DFT results

- formation of the H2O⁺/Ru(CO)4⁻ ion pair in electron collisions with free Ru(CO)4(OH2) molecules: B2GP-PLYP-D3(BJ)//ωB97X-D3(BJ) (remark: not checked against measurements) 0 K thermochemical limit for the reaction 10.78 eV
- O⁺ fragment ion production via e⁻ + SOBr2 → SBr2 + O⁺ + 2e⁻ in the gas phase: r2SCAN-D4//ωB97X-D3(BJ) (remark: not checked against measurements) 0 K thermochemical limit for the reaction 18.24 eV